compound & space group & functional & remark & result \\
\hline
La2Pt3 & Immm, orthorhombic & r²SCAN & - & Re ε_r at 633 nm wavelength 2.5; absorptive part ε_2 of the complex permittivity for 633 nm light 15 \\
PdGe12Si16P3 & P1, triclinic & r²SCAN & - & closest Ge–Si contact distance 2.36 angstrom \\
Mg13Pt2 & P-1, triclinic & r²SCAN & - & closest Mg–Pt contact distance 2.60 angstrom \\
Tl2BiP2S7 & C2/c, monoclinic & r2SCAN+rVV10 & - & modulus of rigidity 9.6 GPa; modulus of elasticity 25.1 GPa; negative ratio of transverse to axial strain 0.31; crystallographic density D_x 4.93 g/cm3; bulk modulus (K) 21.1 GPa; universal anisotropy index (5G_V/G_R + K_V/K_R − 6) 2.6 \\
Sr4(CN2)N2 & Pnma, orthorhombic & r²SCAN & - & effective hole mass parallel to a 2.2 m0; m_h* (∥ b) 12 m0; m*_h,∥c 39 m0 \\
La3Al2RhO9 & P-3m1 & r²SCAN & - & ΔE_hull 43 meV atom⁻¹; energy of cohesion 6.50 eV atom⁻¹; crystallographic density D_x 7.03 g/cm3 \\
BSe & R-3m, rhombohedral & r2SCAN+rVV10 & - & electron DOS effective mass 1.4 m0; 300 K effective density of conduction-band states N_C 4.3e+19 cm⁻³; ΔE to next CB 0.67 eV; valence-band hole effective mass 0.55 m0; m*_DOS,h 0.77 m0; valence-band effective DOS at room temperature 1.7e+19 cm⁻³ \\
VCr2Rh9 & P4/mmm, tetragonal & r²SCAN & - & modulus of rigidity 147 GPa; modulus of elasticity 366 GPa; negative ratio of transverse to axial strain 0.25; crystallographic density D_x 11 g/cm3; bulk modulus (K) 241 GPa; universal anisotropy index (5G_V/G_R + K_V/K_R − 6) 0.45 \\
Ta6NiRu & Pm-3, cubic & r²SCAN & - & modulus of rigidity 106 GPa; modulus of elasticity 277 GPa; negative ratio of transverse to axial strain 0.30; crystallographic density D_x 15.6 g/cm3; bulk modulus (K) 229 GPa; universal anisotropy index (5G_V/G_R + K_V/K_R − 6) 0.70 \\
CeMgInBr6 & P-31c, trigonal & r2SCAN+U & - & magnetisation μ_0M 0.036 T \\
NpFe2Si2 & I4/mmm, tetragonal & r²SCAN & - & V_zz(Fe) -1.42 ×10²¹ V/m²; iron electric field gradient (EFG) asymmetry parameter 0.24; V_zz(Si) 2.64 ×10²¹ V/m²; silicon electric field gradient (EFG) asymmetry parameter 0.29 \\
FrScS2 & R-3m & r2SCAN+rVV10 & - & atomic volume 26.3 A^3/atom \\
Y8As3PSe3 & R-3m, rhombohedral & r2SCAN+rVV10 & - & yttrium 4d density of states at the Fermi energy per eV per yttrium atom 0.73; arsenic 4s density of states at the Fermi energy per eV per arsenic atom 0.003; arsenic 4p density of states at the Fermi energy per eV per arsenic atom 0.093; phosphorus 3p density of states at the Fermi energy per eV per phosphorus atom 0.041; selenium 4p density of states at the Fermi energy per eV per selenium atom 0.081 \\
KBa2IrO4 & I4/mmm, tetragonal & r²SCAN & - & absolute local spin moment on Ir including SOC 0.80 μB \\
ZrIr4Ga3 & P4/mmm, tetragonal & r²SCAN & - & intensity reflection coefficient at 450 nm 48 %; intensity reflection coefficient at 550 nm 49 %; intensity reflection coefficient at 633 nm 49 %; intensity reflection coefficient at 650 nm 49 % \\
Na3Li2PuO6 & C2/m, monoclinic & HSE & - & calculated min. direct gap 3.44 eV \\
RhSiTe3 & R-3, rhombohedral & HSE & - & calculated min. direct gap 1.39 eV; calculated band gap including spin-orbit coupling 0.58 eV; calculated minimum vertical band gap in the presence of SOC 1.29 eV \\
Bi2ZnO4 & C2/m, monoclinic & r2SCAN+rVV10 & - & electron effective mass along b 0.34 m0; electron effective mass in a direction tilted 14 degrees from the a axis 0.52 m0; effective mass of electrons at an angle of 14° to the normal of the ab plane 1.1 m0 \\
Sc2CuZn16 & R3m, rhombohedral & r²SCAN & - & V_zz(Cu) -1.52 ×10²¹ V/m²; copper electric field gradient (EFG) asymmetry parameter 0.00; abs(C_Q) for Cu 8.11 MHz; highest Cu NQR frequency 4.05 MHz \\
YSc2ZnO & P4/mmm, tetragonal & r²SCAN & metallic, and in good metals electrons carry most of the heat & Pugh's ductility index (B/G) 1.37; longitudinal wave speed c_L 6.38 km/s; transverse elastic wave velocity v_t 3.88 km/s; Debye-averaged speed of sound 4.28 km/s; Debye temperature (Θ_D) 487 K; κ_ph,min 1.1 W/m·K \\
ScPt2In2 & Pmmn, orthorhombic & r²SCAN & - & wavelength at the reflectance minimum 400 nm; reflectance at the dip 40 % \\
Mg2SiS4 & I-42m, tetragonal & r²SCAN & - & electron DOS effective mass 1.1 m0; 300 K effective density of conduction-band states N_C 2.9e+19 cm⁻³; ΔE to next CB 0.21 eV; valence-band hole effective mass 2.1 m0; m*_DOS,h 5.9 m0; valence-band effective DOS at room temperature 3.6e+20 cm⁻³ \\
Li2NbOF5 & C2 & r²SCAN & - & electron DOS effective mass 23 m0; 300 K effective density of conduction-band states N_C 2.8e+21 cm⁻³; ΔE to next CB 0.76 eV; valence-band hole effective mass 18 m0; m*_DOS,h 17 m0; valence-band effective DOS at room temperature 1.7e+21 cm⁻³ \\
Ca3SbAs & Pmmn, orthorhombic & r2SCAN+rVV10 & - & bulk modulus 43 GPa \\
Mg5RhAu4 & P4/mmm, tetragonal & r²SCAN & - & intensity reflection coefficient at 450 nm 76 %; intensity reflection coefficient at 550 nm 81 %; intensity reflection coefficient at 633 nm 82 %; intensity reflection coefficient at 650 nm 81 % \\
SbAs2P & Pm & r2SCAN+rVV10 & - & unscreened plasma frequency 1.45 eV; root mean square (RMS) electron velocity on the Fermi surface 4.52 ×10⁵ m/s; bulk resistivity × electron mean free path 112 ×10⁻¹⁶ Ω m²; lowest free-carrier plasma energy 0.96 eV; ω_p,max 1.79 eV; resistivity scaling figure of merit ρλ for the best axis 78.7 ×10⁻¹⁶ Ω m² \\
K4Pb9 & P21/m, monoclinic & r²SCAN & - & ΔE_hull 0.0 meV atom⁻¹; energy of cohesion 2.48 eV atom⁻¹; crystallographic density D_x 6.54 g/cm3; spin-orbit-corrected formation energy per atom -0.309 eV atom⁻¹ \\
Rb2PrErTe4 & P2/m, monoclinic & r2SCAN+rVV10 & - & electron DOS effective mass 0.99 m0; 300 K effective density of conduction-band states N_C 2.5e+19 cm⁻³; ΔE to next CB 0.04 eV; valence-band hole effective mass 0.54 m0; m*_DOS,h 1.1 m0; valence-band effective DOS at room temperature 2.7e+19 cm⁻³ \\
C4H14F5N2Sc & Ibam & r2SCAN+rVV10 & - & V_zz(N) 2.66 ×10²¹ V/m²; nitrogen electric field gradient (EFG) asymmetry parameter 0.64; abs(C_Q) for N 1.31 MHz; highest N NQR frequency 1.19 MHz; V_zz(Sc) 3.35 ×10²¹ V/m²; scandium electric field gradient (EFG) asymmetry parameter 0.03 \\
8H-BaMnO3 & P63/mmc, hexagonal & r2SCAN+U & - & mean atoms-in-molecules (AIM) basin volume for Ba 21.9 Å^3; mean atoms-in-molecules (AIM) basin volume for Mn 6.6 Å^3; mean atoms-in-molecules (AIM) basin volume for O 12.4 Å^3 \\
Mg2Pt5Si & Pbam, orthorhombic & HSE & - & calculated band gap including spin-orbit coupling 0.00 eV \\
AgIn4AlSe8 & P-42m, tetragonal & r2SCAN+SOC & - & valence-band spin splitting 0.00 meV; conduction-band spin splitting Δ_c 0.00 meV; spin-splitting strength α in the conduction band 0.06 eV Å \\